First-principles data

compound; symmetry; system; theory; remark; calculated energy gap [eV]
Pd5AuAgIn5; Cm; +1% biaxial strain in the (100) plane; r2SCAN; -; 0.00
TiRu5Al4; No. 123; P = 5 GPa; M06-SX; -; 0.00
HfPd3Si5; Imm2; -; HSE06; -; 0.00
NaCl-type NpS; -; +0.8% biaxial strain parallel to (001); HSE12s; -; 0.00
Fe4N3; No. 139; antiferromagnetic order between adjacent (110) planes; HSE06; -; 0.00
VTeSe; P-3m1; on the lattice of SnTeSe; HSE06; -; 0.00
ordered Cu2Cd0.5Hg0.5Br4; No. 38; -; HSE06; -; 1.60
Pb5SO8; No. 14; +2% biaxial strain parallel to (001); HSE06; -; 3.36
Sr4CaZn; No. 123; (001) in-plane biaxial strain of -3.6%, no out-of-plane cell relaxation; optPBE-vdW; -; 0.00
B2S2O9; No. 5; -; r2SCANh; -; 8.98
ordered Sr0.5Ca0.5Au2Sn2; No. 99; -; r2SCAN; -; 0.00
Zr3SnSe6Te2; No. 1; -; HSE06+D3(BJ); -; 0.00
Bi2S2Se; No. 160; -; B1WC; -; 1.02
Mo2Co3Si4; No. 44; -; r2SCAN; -; 0.00
Pb5Hg2Se2Te5; No. 160; -; PBEsol; -; 0.00
Ge2Sn4Se5Te; No. 156; under +3% shear between [1-100] and [11-20]; N12; doubtful: the gap is so narrow that the bands may be crossed or inverted; 0.13